{"formula": "HfC", "sg": "#225", "case": "Cl trapped at a vacancy of Hf", "xc": "r2SCAN+rVV10 on rescaled r2SCAN geometries", "remark": "not checked against measurements; the lone vacancy reconstructs, with host C displaced off the lattice sites", "log₁₀(N_vac/N_host) for a trapped Cl fraction of 0.5 at T = 100 °C": -87.8, "log₁₀(N_vac/N_host) for a trapped Cl fraction of 0.5 at T = 400 °C": -48.2, "log₁₀(N_vac/N_host) for a trapped Cl fraction of 0.5 at T = 800 °C": -29.8}